{"compound": "loss of one H atom from adsorbed CH3CHC(O)CHCCHCHCH to the Ru(0001) surface, leaving CH3CHC(O)CHCCHCHC* and H*", "method": "r²SCAN+rVV10//rev-vdW-DF2", "remark": "the same calculation in rev-vdW-DF2 missed its lab check", "ETS − EIS, with the adsorbed reactant as initial state [eV]": 0.28}
{"compound": "MoO2Cl2(a) → MoOCl2(a) + O(a) on the Mo(110) surface with a preadsorbed silicon density of 10.7 atoms/nm²", "system": "surface cell area 1.12 nm²", "method": "RPBE//rev-vdW-DF2", "remark": "an adsorbed state may be short-lived; the barrier may be too high, as the path starts above the reactants' lowest state; the saddle has no imaginary mode on a rigid slab; the surface itself rearranges", "ETS − EIS, with the adsorbed reactant as initial state [eV]": 0.58}